Computed values

[r2SCAN+rVV10//rev-vdW-DF2] reaction Ru(C6H6)(tmm)* → Ru(CH2C(CH)CH2)(C6H6)* + H* on Ru(0001) precovered with 7.5 CO per nm², 1.59 nm² cell, tmm: trimethylenemethane (remark: the same calculation in rev-vdW-DF2 missed its lab check on clean surfaces' barriers): forward activation barrier from the adsorbed reactant = 0.43 eV, ΔETS relative to the clean surface (gas-phase reference for both) = -0.30 eV